Simulation summary

Crystal  Symmetry  Method  Magnetic moment [μB per atom]
NaAsS2  P21/c  DFT (r2SCAN)  0.00
NiOPY  P4/nmm, #129  DFT (r2SCAN)  0.00
CuPt-ordered InGaP2  R3m  r²SCAN+rVV10  0.00
In2AsSeBr  Cmc21  hybrid DFT (HSE06)  0.00
Cu8KSe8  Cmmm, #65  DFT (r2SCAN)  0.00
AlGeO3  P-31m, #162  r²SCAN+rVV10  0.00
InIrTi6  Pm-3, #200  DFT (r2SCAN)  0.00
CuLiMgSi2  R3m, #160  DFT (PBE)  0.00
Br2H2Th  R-3m, #166  optB86b-vdW  0.00
RbNaSiF6  F-43m  DFT (r2SCAN)  0.00
Ba2GeRu2  Immm, #71  DFT (PBEsol)  0.00
Ga2Zr  Imma, #74  DFT (r2SCAN)  0.00
PtSSi  P2_13, #198  DFT (r2SCAN)  0.00
AsBr2Hg2Rb  Amm2, #38  r²SCAN+rVV10  0.00
Lu2SnO2  I4/mmm  r²SCAN+rVV10  0.00
Cu6LaO  Cmcm, #63  r²SCAN+rVV10  0.00
Ru4Sn5Y3Zn2  Immm, #71  DFT (r2SCAN)  0.00
Na3O4P  I-42m, #121  r²SCAN+rVV10  0.00
α-INZr  -  r²SCAN+D4  0.00
B3Mo3Ni  Cmcm, #63  DFT (r2SCAN)  0.00
Br6CdRb4  R-3c, #167  r²SCAN+rVV10  0.00
As2BiTl3  R3m, #160  DFT (r2SCAN)  0.00
GeLi8O6  Cm, #8  DFT (r2SCAN)  0.00
MgSb2Te3I2  P-3m1  r²SCAN+rVV10  0.00